Calculated properties

Sc3Rh4Cu [R-3m, no. 166] / DFT (r2SCAN) / average Bader charge of Sc: 1.57 e / average Bader charge of Rh: -1.16 e / average Bader charge of Cu: -0.05 e